ScBi4SbTe9 (Cm), sheet, 2 layers by MS-B86bl (remark: doubtful) → ionization energy 5.3 eV
Au5 Ta1 (Amm2), Hf incorporated on the Ta sublattice (Hf_Ta), 1 in every 6 substituted by MVS → density of states within about 0.4 eV of the Fermi level 0.470 states/eV per atom
Sc2 Zn1 (100) (Pnma), thickness t = 6.1 Å by r2SCAN meta-GGA → density of states within about 0.2 eV of the Fermi level 1.125 states/eV per atom
Ti5V3C2N2 (Cm) by SOGGA → density of states within about 0.4 eV of the Fermi level 0.585 states/eV per atom
Al1 Ga1 N1 P1 (P4̄m2), C incorporated on the N sublattice (C_N), 1 in every 8 substituted by GGA-PBEsol → density of states within about 0.4 eV of the Fermi level 0.185 states/eV per atom
Al1 Mn1 Ru1 Ti1 (F4̄3m) by PBEsol+DMFT → largest lasting moment of a d shell in the paramagnet 2.341 μB, largest instantaneous moment of a d shell 2.830 μB
TaPt4 (C2/m), neutral Ta vacancy, 30-atom cell by BEEF-vdW → density of states within about 0.4 eV of the Fermi level 0.987 states/eV per atom
Pt4Ag (C2/m), (100) surface, 12.2 Å film by EAM (force field) → surface energy 2.2 J/m2
Hg2 Se3 Te1 Zn2 (R3m), neutral vacancy on the Zn sublattice (V_Zn) (site 1 of 2), supercell size: 32 atoms by HSE06 hybrid DFT → calculated widest gap near the Fermi level 0.552 eV, calculated gap between filled and empty levels 0.000 eV
Ca2 Ga3 In1 Rh4 (C222), Ba incorporated on the Ca sublattice (Ba_Ca), 1 in every 6 substituted by r2SCAN meta-GGA → lattice constant a 6.141 Å, lattice constant b 6.146 Å, lattice constant c 10.16 Å, mean distance from the doped site to its 17 nearest neighbours 3.383 Å, change in volume per atom 1.733 %
diindium trisulfide (In₂S₃) (Fddd), (010) surface plane, thickness t = 8.0 Å by GGA-PBEsol → ionization energy 5.9 eV
Au1 S2 Ta14 (R3̄), Te incorporated on the S sublattice (Te_S), 1 in every 4 substituted by r2SCAN meta-GGA → density of states within about 0.4 eV of the Fermi level 0.628 states/eV per atom
La3 Sc1 Se8 Y3 (R3̄m) by r²SCAN+SOC → density of states within about 0.4 eV of the Fermi level 0.510 states/eV per atom
Bi1 Sb1 Sc2 (P6₃/mmc), P incorporated on the Sb sublattice (P_Sb), x_P = 12.5% by GGA-PBEsol → density of states within about 0.4 eV of the Fermi level 0.323 states/eV per atom
La2CuGa4Al3 (C222) by DFT-LDA → density of states within about 0.4 eV of the Fermi level 0.298 states/eV per atom
magnesium orthogermanate (Mg₂GeO₄) (Pbam), (010) surface plane, thickness t = 9.0 Å by LAK (remark: doubtful: it includes the strain energy of another functional's geometry) → surface energy 1.5 J/m2
Mo4 Ta5 V1 (110) (P4/mmm), thickness t = 6.8 Å by r²SCAN+SOC → work function 4.8 eV
Ta3V3Rh2 (R32), (10-10) surface, 6.0 Å film by r2SCAN meta-GGA → density of states within about 0.2 eV of the Fermi level 1.175 states/eV per atom
Cu4 Pd8 Y1 (C2/m), neutral vacancy on the Cu sublattice (V_Cu), supercell size: 26 atoms by r²SCAN+D3(BJ) → density of states within about 0.4 eV of the Fermi level 0.820 states/eV per atom
inverse Heusler Mn₂CoGa (F4̄3m), Zn incorporated on the Mn sublattice (Zn_Mn) (next to 4 Co and 4 Mn), 1 in every 16 substituted by r2SCAN meta-GGA (remark: doubtful) → substitution energy 0.0 eV
Ag1 Au2 Ca1 Zn2 (101̄0) (P3̄m1), thickness t = 7.7 Å by SG4 → work function 4.3 eV
Co1 Pt1 Se4 (P2/m) by r²SCAN+rVV10 → energy of formation -0.4 eV/atom
ScTiNi (Pnma), Zr substituting for Sc, 1 in 8 by HSE06 hybrid DFT → density of states within about 0.4 eV of the Fermi level 0.453 states/eV per atom
Li1 Nb4 O6 (Pmmm), neutral Li antisite on the Nb site (Li_Nb) (site 3 of 3), supercell size: 33 atoms by HSEsol (remark: doubtful: the average over energy may be far from the value at the Fermi level itself, and can even change the other way) → density of states within about 0.4 eV of the Fermi level 0.144 states/eV per atom
Co6 Ge2 Si1 (P6̄2m), Al incorporated on the Ge sublattice (Al_Ge), 1 in every 6 substituted by r2SCAN meta-GGA (remark: doubtful) → net spin moment of the cell 22.13 μB
N5 Ti2 Zr3 (C2/m) by r2SCAN meta-GGA → lattice constant a 5.470 Å, lattice constant b 15.75 Å, lattice constant c 3.146 Å
As2 K1 Na1 Rb4 (P6̄m2) by MS1 (remark: doubtful: it includes the strain energy of another functional's geometry) → energy of formation -0.3 eV/atom
NaAlH4 (I41/a), (101) surface, 13.5 Å film by WC → electron affinity 0.8 eV
Ag1 As1 Fe1 O4 (I4̄) by r2SCAN meta-GGA → net moment 0.6 μB/atom
Hf4 Se6 Te4 Zr1 (P3m1), As incorporated on the Te sublattice (As_Te) (site 2 of 4), 1 in every 12 substituted by r²SCAN+D3(BJ) → lattice constant a 3.825 Å, lattice constant c 32.26 Å, mean distance from the doped site to its 3 nearest neighbours 2.653 Å, change in volume per atom -0.920 %
Al1 Ga3 Te10 (P1) by TASK → mean electron mass 0.45 m_e
As1 B6 P5 (Cm), neutral vacancy on the P sublattice (V_P) (site 4 of 5), supercell size: 24 atoms by r2SCAN meta-GGA → net spin moment of the cell 0.998 μB